Simulation summary

Within PBEsol, Al2Ga3N6Sc (P31m, trigonal) (-0.5% biaxial strain in the (0001) plane) is found to have a hole eff. mass (directional harmonic avg.) of 1.761 m_0, an E_strained − E_unstrained of 0.787 meV per atom and a mean in-plane normal stress in the tension-positive convention of -1.870 GPa.
CdPbSSe (R3m, rhombohedral) (+1.5% biaxial strain in the (11-20) plane, other dimensions held) was studied in PBE, where its hole eff. mass (directional harmonic avg.) equals 0.441 m_0.
Within PBE+D3(BJ), BiK2Mg2Sb (P4mm, tetragonal) (remark: doubtful) is found to have a hole eff. mass (directional harmonic avg.) of 0.479 m_0.
Within r2SCAN, Ba3HfO9Ti2 (Pmm2, orthorhombic) (+1.6% biaxial strain in the (001) plane) (remark: doubtful) is found to have a hole eff. mass (directional harmonic avg.) of 1.293 m_0 and an E_strained − E_unstrained of 6.749 meV per atom.
AlAs2Ga2P (P3m1, trigonal) (+1.5% biaxial strain in the (11-20) plane, other dimensions held) was studied in r2SCAN, where its hole eff. mass (directional harmonic avg.) equals 0.174 m_0, its E_strained − E_unstrained equals 5.800 meV per atom and its mean in-plane normal stress in the tension-positive convention equals 2.730 GPa.
In4SeS3 (P1) (-1.5% biaxial strain in the (001) plane) was studied in PBE+D3(BJ), where its hole eff. mass (directional harmonic avg.) equals 0.288 m_0, its E_strained − E_unstrained equals 2.124 meV per atom and its mean in-plane normal stress in the tension-positive convention equals -0.923 GPa.
Within PBE, β-Si3N4 (P63/m) (-1.5% uniaxial strain along [0001], other dimensions held) is found to have a hole eff. mass (directional harmonic avg.) of 1.078 m_0.
Within GFN1-xTB (tight binding), S5Se3W4 (P3m1, trigonal) is found to have a hole eff. mass (directional harmonic avg.) of 0.734 m_0.
C5Si4Sn (P3m1, trigonal) was studied in GFN1-xTB (tight binding), where its hole eff. mass (directional harmonic avg.) equals 1.204 m_0, its arithmetic mean of the Voigt and Reuss shear moduli equals 121.8 GPa, its Young's modulus (Voigt–Reuss–Hill average) equals 303.7 GPa, its elastic stiffness c11 equals 400.4 GPa and its elastic stiffness c12 equals 125.6 GPa.
H2ZnSO5 (P-1) was studied in r2SCAN, where its hole eff. mass (directional harmonic avg.) equals 1.762 m_0.
CdMg2O4Zn (Pm, monoclinic) (+1.6% biaxial strain in the (001) plane) was studied in PBE, where its hole eff. mass (directional harmonic avg.) equals 0.821 m_0, its E_strained − E_unstrained equals 3.010 meV per atom and its mean in-plane normal stress in the tension-positive convention equals 2.427 GPa.
Within LDA, WMoO4 (P-6m2) is found to have a hole eff. mass (directional harmonic avg.) of 0.475 m_0.
Within PBE, GeMgO7Si2 (C2, monoclinic) is found to have a hole eff. mass (directional harmonic avg.) of 2.858 m_0.
Al3PAs2 (Imm2) was studied in r2SCAN, where its hole eff. mass (directional harmonic avg.) equals 0.301 m_0.
GeSeSnTe (Pmn2_1, orthorhombic) (+1.5% uniaxial strain along [100], other dimensions held) was studied in rev-vdW-DF2, where its hole eff. mass (directional harmonic avg.) equals 0.190 m_0, its E_strained − E_unstrained equals 1.127 meV per atom and its σ_uniaxial (tensile > 0) equals 0.927 GPa.
Al2N5Sc3 (C2/m, monoclinic) (+1.5% biaxial strain in the (100) plane) was studied in PBEsol, where its hole eff. mass (directional harmonic avg.) equals 0.432 m_0, its E_strained − E_unstrained equals 6.494 meV per atom and its mean in-plane normal stress in the tension-positive convention equals 6.889 GPa.
Mo2S6W (P3m1, trigonal) (+2% uniaxial strain along [11-20]) was studied in PBEsol, where its hole eff. mass (directional harmonic avg.) equals 0.621 m_0.
Pb2TiHfO6 (P4/mmm) was studied in LDA, where its hole eff. mass (directional harmonic avg.) equals 0.407 m_0.
Be3CdO4 (I-42m, tetragonal) (on the lattice of Be3MgO4) was studied in r2SCAN+rVV10 (remark: doubtful), where its hole eff. mass (directional harmonic avg.) equals 1.093 m_0.
Within r2SCAN, quartz (O2Si) (P3_221, trigonal) (at 6 GPa) (remark: doubtful) is found to have a hole eff. mass (directional harmonic avg.) of 3.355 m_0.
Within PBEsol, HfO4Sn (P2_1/m, monoclinic) (remark: doubtful) is found to have a hole eff. mass (directional harmonic avg.) of 2.362 m_0.
Br3Cs2F3In2 (R3m, rhombohedral) (+3.6% biaxial strain in the (0001) plane) was studied in PBEsol, where its hole eff. mass (directional harmonic avg.) equals 1.305 m_0.
Ga2InN3 (R3, rhombohedral) was studied in r2SCAN, where its hole eff. mass (directional harmonic avg.) equals 0.344 m_0.
Within PBE, Cd3MnS4 (Amm2, orthorhombic) is found to have a hole eff. mass (directional harmonic avg.) of 0.301 m_0 and a highest spin magnetic moment among all atomic sites of 4.289 Bohr magnetons.